At the DFT (r2SCAN) level, Ca4 N4 Si1 (P-1, No. 2) shows a magnetic moment of 0.00 μB per atom.
At the r2SCANh level, Bi1 O40 Rh1 Sn14 Ti4 (P-1, No. 2) shows a calculated energy gap of 1.87 eV.
At the G0W0@r2SCAN level, BeGeAs2 (I-42d) (start: r²SCAN) shows a minimum over k of Ec(k) − Ev(k) in r2SCAN-based G0W0 of 1.90 eV and an energy of the minimum direct gap above Eg in r²SCAN-based G₀W₀ of 0.37 eV.
According to hybrid DFT (HSE06), Ca1 Hf1 N2 (P63/mmc, No. 194) has a calculated energy gap of 1.68 eV.
At the DFT (r2SCAN) level, YMoN2 (Pnma) shows a formation energy of the most stable exchange antisite pair of 3.65 eV.
At the DFT (r2SCAN) level, Al2 Rh3 Ti1 (C2/m, No. 12) shows a shear modulus of 98 GPa and a modulus of elasticity of 255 GPa.
According to DFT (r2SCAN), O4 Sr2 Ta1 (I4/mmm, No. 139) has a bulk modulus B0 of 145 GPa.
At the DFT (PBEsol) level, C2 Cr2 Mn1 (Cmcm, No. 63) shows a mean atomic volume of 8.5 Å3/atom.
According to DFT (r2SCAN), La3 O7 (P21/m, No. 11) has a mean atomic volume of 14.9 Å3/atom.
According to DFT (r2SCAN), Co1 Ga2 Ir1 (Fm-3m, No. 225) (no spin) has a shear modulus of 58.6 GPa and a modulus of elasticity of 161 GPa.
At the DFT (PBEsol) level, Ga1 O6 Pt2 (P42/mnm, No. 136) shows a formation energy per atom of -0.94 eV atom⁻¹.
At the DFT (r2SCAN) level, Ba1 Cd1 Te2 (Pnma, No. 62) shows a bulk modulus B0 of 28 GPa.